{"compound": "α-cristobalite SiO2(101) with 4.9 Si-H per nm²", "system": "Cl atom (bonded to Al; one of 3 alike) of intact adsorbed AlCl3, coverage 0.61 per nm²", "method": "HSE06 ΔSCF on r2SCAN+rVV10 geometries", "remark": "not checked against measurements", "core-level Cl 2p3/2 binding-energy shift (relative to Cl bonded to Al in gaseous AlCl3) [eV]": -2.05}
{"compound": "Ge(111), with one H on each top Ge atom, after replacing 4.8 H per nm² by F", "system": "1.25 nm² cell", "method": "rev-vdW-DF2//r2SCAN+rVV10", "remark": "r2SCAN+rVV10 missed its lab check on level shifts", "shift of the vacuum level from the unmodified surface (against the potential deep in the slab) [eV]": 1.78}
{"compound": "cleavage of SiH4* into SiH3* + H* on a TaSi2(10-12) slab terminated by Si and pre-covered by 7.9 CH3O per nm²", "system": "surface cell area 1.53 nm²", "method": "RPBE//rev-vdW-DF2", "remark": "the layer has a lower arrangement that the search missed; the surface itself rearranges; counts from the reactant's rearranged layer; the top may be too high, as its layer is in a higher form than the reactant's; the search may have missed a lower arrangement of the layer; may include a further rebuilding of the surface; it binds differently on the clean surface", "energy of the transition state less that on the clean surface, both relative to the gas [eV]": 1.64}
{"compound": "cubic BAs", "space_group": "F-43m", "system": "interstitial H, net spin 0 μB at charge +1 and 1 μB at charge 0", "method": "DD-r2SCAN", "remark": "such barriers missed their lab check, and real ones can be far lower", "Marcus capture barrier (electron capture at charge +1) [eV]": 1.26, "classical capture barrier from the configuration-coordinate curves (hole capture at charge 0) [eV]": 0.50, "Marcus capture barrier (hole capture at charge 0) [eV]": 0.14}
{"compound": "Ti2AlC", "space_group": "P63/mmc", "system": "Bi migration by the vacancy mechanism, on Al's site, paired with a vacancy of Al", "method": "RPBE on r2SCAN geometries", "remark": "the same calculation in r2SCAN missed its lab check; diffusion in real samples may be far faster", "activation energy of diffusion with equilibrium vacancies (against bulk Al) [eV]": 3.34}
{"compound": "pristine wurtzite ZnO(10-10)", "system": "reaction AlMe2(OiPr) → AlMe(OiPr)* + Me* (dissociative adsorption), 1.34 nm² surface cell", "method": "transition-state theory on rev-vdW-DF2//r2SCAN+rVV10", "remark": "r2SCAN+rVV10 missed its lab check on barriers", "log10 of the rate constant of crossing the barrier in s⁻¹ (from the adsorbed state, 100 °C)": 10.1, "log10 of the rate constant of crossing the barrier in s⁻¹ (from the adsorbed state, 200 °C)": 10.6, "log10 of the rate constant of crossing the barrier in s⁻¹ (from the adsorbed state, 300 °C)": 10.9, "log10 of the rate constant of crossing the barrier in s⁻¹ (from the adsorbed state, 400 °C)": 11.1}
{"compound": "gaseous SiH(NHMe)", "system": "name: hydrido(methylamido)silicon", "method": "binary-encounter-Bethe (BEB) theory on G0W0 levels//ωB97X-D3(BJ)", "remark": "not checked against measurements", "electron energy at the peak of the ionization cross section [eV]": 64}
{"compound": "indium gallium zinc oxide", "system": "PKA on the O sublattice, layered Ga/Zn-ordered structure (b < a < c), PKA bonded to 2 Ga and 2 Zn, 182-atom supercell at 0 K, recoil along [0.08 1 0.03], 40° from aiming at a bonded neighbour, passing 0.6 Å from the O atom 3.2 Å ahead, one trajectory after a 17.2 eV recoil", "method": "r2SCAN molecular dynamics", "remark": "may be off, as a trajectory didn't conserve energy well; may depend on the k-points and the cell's size", "potential energy over the perfect crystal's (at 312.66 fs) [eV]": 10.41, "potential energy over the perfect crystal's (at 470.16 fs) [eV]": 9.26}
{"compound": "V at the coincidence interface of Cu(111) with N-terminated WC-type TaN(0001)", "system": "one solute atom per 0.66 nm², matched at 4:3 surface cells, rotated by 30°, TaN strained by -0.6% and -0.6%", "method": "PBEsol", "remark": "the same calculation in r2SCAN missed its lab check; an idealized interface, with no sites tried inside the TaN; the two sides sheared, so it depends on the coverage; the fracture surfaces are metastable", "Rice-Wang change in the work of separation per solute atom (negative if embrittling) (solute on the TaN fracture surface) [eV]": -0.90}
{"compound": "pristine (110) surface of rutile SnO2", "system": "ordered monolayer of the carboxylic acid C19H38O2 (R-COOH → RCOO* + H*, R = octadecyl, H* on a surface anion), Γ = 4.66 molecules nm⁻², 2/cell", "method": "r2SCAN+rVV10 on rev-vdW-DF2 geometries", "remark": "this kind of calculation missed its lab check; sensitive to the slab's thickness; such changes were mostly too negative; not every molecule is bonded to the surface; protons moved, so the layer isn't quite the equation's product", "change in work function on coating (the step in the vacuum level, with no band bending) [eV]": -2.16}
{"compound": "3C-gallium monophosphide", "system": "N_P–Si_Ga center, defect charge 0, point group C3v", "method": "r2SCAN", "bond length N-Si (at the defect, 64-site cell, one k-point) [Å]": 1.837, "net spin moment [μB]": 1}
{"compound": "SiH2I2* → SiHI2* + H* on F-precovered, Si-terminated tetragonal WSi2(112) (14.5 F/nm²)", "system": "surface cell area 1.24 nm²", "method": "RPBE//rev-vdW-DF2", "remark": "the layer has a lower arrangement that the search missed; the surface itself rearranges; counts from the reactant's rearranged layer; may include a further rebuilding of the surface; only an estimate, as no saddle converged", "energy of the transition state relative to the gas-phase reactant [eV]": 2.53, "energy of the transition state less that on the clean surface, both relative to the gas [eV]": 2.07}